Simulation summary

r²SCAN predicts that a (101̄0) slab of MgLaPd₂Ge₂ (P3̄m1) (film thickness 15.0 Å) has a ⟨d_NN⟩ of 2.640 Å, a vertical distance between the film's topmost and bottommost nuclei of 13.58 Å and a minimum nearest-neighbour distance of 2.400 Å.
r²SCAN gives a (110) slab of Hf₂TaNi (P4/mmm) (film thickness 11.0 Å) a ⟨d_NN⟩ of 2.690 Å, a vertical distance between the film's topmost and bottommost nuclei of 8.839 Å and a minimum nearest-neighbour distance of 2.591 Å.
r²SCAN predicts that a (100) slab of CuClI (P1̄) (film thickness 8.1 Å) has a ⟨d_NN⟩ of 2.328 Å, a vertical distance between the film's topmost and bottommost nuclei of 7.500 Å and a minimum nearest-neighbour distance of 2.197 Å.
r²SCAN predicts that a (110) slab of TaO₂ (I4₁/a) (film thickness 10.2 Å) has a ⟨d_NN⟩ of 1.966 Å, a vertical distance between the film's topmost and bottommost nuclei of 9.441 Å and a minimum nearest-neighbour distance of 1.891 Å.
GGA-PBEsol predicts that a (101̄0) slab of MgPrGa (P6̄2m) (film thickness 6.4 Å) has a ⟨d_NN⟩ of 2.851 Å, a vertical distance between the film's topmost and bottommost nuclei of 5.103 Å and a minimum nearest-neighbour distance of 2.745 Å.
r²SCAN predicts that the (001) surface of NbCo (Pnma) (7.5 Å film) has a ⟨d_NN⟩ of 2.414 Å, a vertical distance between the film's topmost and bottommost nuclei of 5.833 Å and a minimum nearest-neighbour distance of 2.318 Å.
r²SCAN predicts that a (100) slab of SrCuTaS₄ (P2₁/m) (film thickness 11.1 Å) has a ⟨d_NN⟩ of 2.323 Å, a vertical distance between the film's topmost and bottommost nuclei of 10.88 Å and a minimum nearest-neighbour distance of 2.118 Å.
r²SCAN gives a (001) slab of La₃PSe₂ (Immm) (film thickness 19.2 Å) a ⟨d_NN⟩ of 2.978 Å, a vertical distance between the film's topmost and bottommost nuclei of 17.42 Å and a minimum nearest-neighbour distance of 2.847 Å.
GGA-PBEsol predicts that a (10-11) film of Mn3Sn2 (about 9 Å thick, with Si for the outermost Sn) (remark: doubtful) has a ⟨d_NN⟩ of 2.452 Å, a vertical distance between the top and bottom atoms of 7.309 Å and a d_NN between a substituted site and the rest of the film of 2.369 Å.
r²SCAN gives a (110) slab of Ni₈Cu (I4/mmm) (film thickness 10.4 Å) a ⟨d_NN⟩ of 2.420 Å, a vertical distance between the film's topmost and bottommost nuclei of 8.655 Å and a minimum nearest-neighbour distance of 2.405 Å.
r²SCAN predicts that a (001) slab of Rh₂Ni₃ (Immm) (film thickness 6.4 Å) has a ⟨d_NN⟩ of 2.474 Å, a vertical distance between the film's topmost and bottommost nuclei of 4.935 Å and a minimum nearest-neighbour distance of 2.467 Å.
r²SCAN+rVV10 predicts that a free-standing 2D crystal of SnGeS₃ (P2₁/c) (2-layer stack) has a ⟨d_NN⟩ of 2.291 Å, a vertical distance between the top and bottom atoms of 14.38 Å and an average layer-to-layer distance of 7.103 Å.
r²SCAN gives a (110) slab of VCr₂Mn (F4̄3m) (film thickness 6.0 Å) (remark: doubtful: the run may have ended in a false, metastable or unconverged electronic or spin state) a ⟨d_NN⟩ of 2.508 Å, a vertical distance between the film's topmost and bottommost nuclei of 4.728 Å and a minimum nearest-neighbour distance of 2.431 Å.
r²SCAN predicts that a (0001) slab of Fr₃As (P6₃/mmc) (film thickness 5.7 Å) has a ⟨d_NN⟩ of 3.935 Å, a vertical distance between the film's topmost and bottommost nuclei of 4.123 Å and a minimum nearest-neighbour distance of 3.748 Å.
r²SCAN gives the (10-10) surface of Mg3RhCu2 (P-3m1) (15.2 Å film) a ⟨d_NN⟩ of 2.607 Å, a vertical distance between the film's topmost and bottommost nuclei of 13.90 Å and a minimum nearest-neighbour distance of 2.476 Å.
GGA-PBEsol gives a (101̄0) slab of NbFe₃Ga₂ (P3̄m1) (film thickness 10.7 Å) a ⟨d_NN⟩ of 2.436 Å, a vertical distance between the film's topmost and bottommost nuclei of 9.558 Å and a minimum nearest-neighbour distance of 2.365 Å.